Calculations on the (100) surface plane of ZnPd3F8 in Cmmm, orthorhombic with r²SCAN+rVV10 yield a surface energy per unit area of 0.7 J m⁻².

Calculations on the (105) surface of Li2BiSbS4 in Pmn21 with r²SCAN+D4 yield a surface energy per unit area of 0.4 J m⁻².

With DFT-PBEsol, we obtain for the (201) surface plane of BaPdSi in P2_13, cubic a surface energy per unit area of 1.0 J m⁻².

Calculations on the (1-10) surface plane of Sr4HfIr2TaO12 in P-1, triclinic with DFT-r2SCAN yield a surface energy per unit area of 1.4 J m⁻².

With DFT-r2SCAN, we obtain for the (100) surface plane of SrCa2SnTe4 in I4/mmm, tetragonal a surface energy per unit area of 0.3 J m⁻².

Calculations on the (01-11) surface plane of CsSc2SnTe2 in P-3m1, trigonal (another cut) with DFT-r2SCAN yield a surface energy per unit area of 0.4 J m⁻².

Calculations on the (02-27) surface plane of Ba3Lu4O9 in R32, rhombohedral with DFT-r2SCAN yield a surface energy per unit area of 1.1 J m⁻².

With DFT-r2SCAN, we obtain for the (100) surface of TaNbCu2Al2 in Amm2 a surface energy per unit area of 2.2 J m⁻².

Calculations on the (0001) surface plane of TlIn11Hf2(BO3)14 in R-3, rhombohedral with DFT-r2SCAN yield a surface energy per unit area of 1.0 J m⁻².

Calculations on the (10-12) surface plane of Ti3C in P-3m1, trigonal with DFT-r2SCAN yield a surface energy per unit area of 2.2 J m⁻².

Calculations on the (001) surface plane of Ir2Ga in P2/m, monoclinic with DFT-r2SCAN yield a surface energy per unit area of 1.7 J m⁻².

With DFT-r2SCAN, we obtain for the (2-1-13) surface plane of Co4Si3P in R3, rhombohedral (no spin) a surface energy per unit area of 1.5 J m⁻².